DFT results

At the BEEF-vdW against the same mixture level, GaAlO3 (R-3) (compare: mixture) shows a BEEF-vdW energy relative to the mixture of competing phases of 25 meV atom⁻¹. At the r2SCAN level, Y4Zr3O12 (R3) shows a calculated density of 5.50 g cm⁻³, an E_hull (compound itself excluded from the hull) of 36 meV atom⁻¹ and a cohesive energy per atom of 7.37 eV per atom. At the r2SCAN level, SrNi5As3 (Cmcm) shows an atomic volume of 14.9 Å³/atom. At the r2SCAN level, GaCrF₆ (R3̄) shows a formation enthalpy of -3.00 eV per atom.